DFT results

| Formula | Space group | System | Functional | Remark | Result |
|---|---|---|---|---|---|
| Sc₂PbHfO₆ | R-3, #148 | P = 3 GPa | PBEsol | - | harmonic average of the effective mass of holes over crystal directions 2.411 m0 |
| NaLaZr₂O₆ | Cmmm, #65 | - | PBE | without LO-TO splitting | maximum zone-center phonon frequency (no LO-TO splitting) 749 1/cm |